Formula, Functional, Remark, "ΔE‡ for passage through the sheet, relative to the landing site [eV]"
Na on free-standing divacancy graphene, rev-vdW-DF2 on r²SCAN+rVV10 geometries, not checked against measurements, 4.53
one Ta atom on free-standing monolayer h-BN with a four-atom hole (one N and its three neighbours) whose 6 rim atoms each carry one H, HSE06+rVV10 on r²SCAN+rVV10 geometries, not checked against measurements, 0.93